Simulation summary

Task: estimate the MACE-MPA-0 (machine-learned potential) result for Ti2FeS2Se2 (#12).
Answer: atomic volume 17.4 Å^3/atom

Task: estimate the vdW-DF-C09 result for SnGeSi (#5).
Answer: electronic DOS in a window of about ±0.4 eV centered on the Fermi energy 0.105 states/eV per atom

Q: What does HSE06@PBE give for LiSbO2 (#99)?
A: The calculated bandgap energy is 1.97 eV.

Q: What does DFT (LDA) give for a (001) slab of rock-salt scandium monobismuthide (8.9 Å film) (remark: doubtful: it includes the strain energy of another functional's geometry)?
A: The surface formation energy is 0.68 J m-2.

Q: What does DFT (LDA) give for Mo2SeTe3 (#6)?
A: The formation enthalpy is -0.28 eV per atom.

Task: estimate the DFT-r2SCAN result for the In_Pd defect (site 1 of 2) in Ni4Pd3Ge4Si (#42) (1 in 6).
Answer: electronic DOS in a window of about ±0.4 eV centered on the Fermi energy 0.448 states/eV per atom

Q: What does DFT-PBEsol give for TiAgAl2 (P4/mmm)?
A: The ΘD (elastic) is 401.1 K.

Q: What does DFT-PBE give for NbTaN2 (#187) (remark: doubtful: it includes the strain energy of another functional's geometry)?
A: The formation enthalpy is -1.03 eV per atom.

Task: estimate the DFT-PBE result for SnGeSi4O12 (#5).
Answer: mh* (harmonic average over directions) 3.365 m₀

Task: estimate the DFT (LDA) result for a sheet of Sn2BiSb3Te8 (Pm) (1 layer).
Answer: conduction-band effective mass 0.10 m₀

Task: estimate the DFT-PBEsol result for the Cr_Mo defect in Mo2WC3 (#187) (1 in 8).
Answer: electronic DOS in a window of about ±0.4 eV centered on the Fermi energy 0.226 states/eV per atom

Task: estimate the DFT-r2SCAN result for Ga3In2Sb5 (#44).
Answer: calculated energy separation between the highest filled and lowest empty states 0.087 eV